DFT results

Crystal, Space group, Method, Remark, Formation energy referenced to the R-3m phases of Ga6Se3S2 and Ga6Te3S2 [meV per atom]
monoclinic Ga12TeSe5S4, "P2/m, monoclinic", r2SCAN, doubtful: it includes the strain energy of another functional's geometry, 3.115